Compound & Symmetry & System & Theory & Remark & Result \\
\hline
Sc3SbTe2 & C2/m & C2/m order & vdW-DF2 & - & computed band gap 0.00 eV \\
ScAu$_3$O$_6$ & #2 & - & r2SCAN & doubtful & electron effective mass m* 1.67 m0 \\